First-principles data

Calculations on loss of one Cl from adsorbed Mo((CH3)3CN)2Cl2 to give adsorbed Mo((CH3)3CN)2Cl and an adsorbed Cl atom on Mo(110) carrying 11.4 O per nm² (slab area 1.75 × 10⁻¹⁴ cm² per cell) with rev-vdW-DF2 (remark: the layer has a lower arrangement that the search missed; the barrier may be too high, as the path starts above the reactants' lowest state; the layer rearranges into a higher form than its reference, and a lower one may exist) yield a d_TS(Mo-Cl), breaking bond of 3.05 Å, a modulus of the imaginary harmonic frequency of the transition structure on a rigid slab of 55 1/cm, a Bader charge on the adsorbate in the transition state (net) of -0.81 e and a ZPE correction to E_a,fwd of -0.03 eV.